Simulation summary

crystal, space group, method, mean distance from Hf to its 6 nearest neighbours [Å]
TiHfCN, #12, DFT (r2SCAN), 2.254
HfTiTe4, #10, r2SCAN+D3(BJ), 2.854